{"formula": "AgCuIn2S4", "sg": "I-42m", "xc": "r2SCAN", "remark": "signs depend on the cell's orientation", "piezoelectric constant d14 [pC/N]": -10.2, "piezoelectric constant d36 [pC/N]": -6.5}
{"formula": "monoclinic SnMgAsP", "sg": "Cc", "case": "hole carriers", "xc": "r²SCAN + spin-orbit coupling", "maximum power factor divided by relaxation time at 300 K with a Seebeck coefficient magnitude of at least 100 μV/K [×10¹⁰ W/(m K² s)]": 9.4}
{"formula": "V2OF5", "sg": "P1", "xc": "HSE06", "high-frequency dielectric constant": 3.05, "RI": 1.75, "double refraction": 0.363, "normal-incidence reflectance below the band gap": 0.074, "electronic polarizability volume [Å³ per formula unit]": 9.71}
{"formula": "BaAl2", "sg": "Fd-3m", "xc": "r2SCAN", "superconducting Tc (mu* = 0.10) [K]": 5.0, "superconducting Tc (mu* = 0.16) [K]": 2.4}
{"formula": "Ce3CuGeS7", "sg": "P63", "case": "at 300 K", "xc": "r2SCAN", "3rd-order/2nd-order force ratio in percent for thermal displacements with classical statistics": 18, "percent of heat-carrying phonon scattering due to four-phonon processes": 5, "percentage of lattice thermal conductivity from wave-like tunnelling": 7}
{"formula": "cubic ZrCs2Cl6", "sg": "Fm-3m", "xc": "r²SCAN+rVV10", "maximum phonon frequency [1/cm]": 344, "maximum longitudinal phonon frequency at the Gamma point [1/cm]": 343, "centroid of the phonon DOS [1/cm]": 139, "Debye characteristic temperature from the first moment of the phonon spectrum [K]": 267, "largest phonon band gap [1/cm]": 91, "ZPVE [meV atom⁻¹]": 25.9}
{"formula": "orthorhombic Ag3LiO2", "sg": "Ibam", "case": "electrons as charge carriers", "xc": "HSE06 + spin-orbit coupling", "maximum PF/τ at 300 K [×10¹⁰ W/(m K² s)]": 4.5, "maximum PF/τ at 600 K [×10¹⁰ W/(m K² s)]": 12, "maximum PF/τ at 900 K [×10¹⁰ W/(m K² s)]": 25}
{"formula": "SrSnOTe", "sg": "Pnma", "xc": "r²SCAN+rVV10", "remark": "without LO-TO splitting", "highest phonon wavenumber at q = 0 (without LO–TO splitting) [1/cm]": 574}
{"formula": "hexagonal SnCuY3S7", "sg": "P6_3", "xc": "r2SCAN", "root-mean-square displacement of Y along one axis at 298 K [Å]": 0.101, "root-mean-square displacement of Cu along one axis at 298 K [Å]": 0.126, "root-mean-square displacement of Sn along one axis at 298 K [Å]": 0.093, "root-mean-square displacement of S along one axis at 298 K [Å]": 0.097}
{"formula": "orthorhombic SnAg2TeSe2", "sg": "Cmc2_1", "xc": "r²SCAN+rVV10", "distance between the nearest tin and selenium atoms [Å]": 2.52, "distance between the nearest silver and selenium atoms [Å]": 2.62, "distance between the nearest silver and tellurium atoms [Å]": 2.80}
{"formula": "CrHfNbO6", "sg": "P42nm", "xc": "r²SCAN+U", "F_vib(50 K) [meV atom⁻¹]": 70, "F_vib(100 K) [meV atom⁻¹]": 69, "F_vib(200 K) [meV atom⁻¹]": 61, "F_vib(298 K) [meV atom⁻¹]": 46, "F_vib(600 K) [meV atom⁻¹]": -34, "F_vib(1000 K) [meV atom⁻¹]": -196}
{"formula": "Sr4PdTi3O12", "sg": "P-1", "xc": "r²SCAN + spin-orbit coupling", "remark": "The undoped crystal's own electrons and holes change the coefficient by 10 μV/K or more up to 10¹⁹ per cm³ at 900 K, and the second set's often at heavier doping and lower temperature too. Those values hang on the gap, and on giving electrons and holes the same relaxation time. r2SCAN usually makes a gap too narrow. HSE06 gives these bands a gap of 2.25 eV", "intrinsic Seebeck coefficient at 600 K with DOS scattering [μV K⁻¹]": -968, "intrinsic Seebeck coefficient at 900 K with DOS scattering [μV K⁻¹]": -636}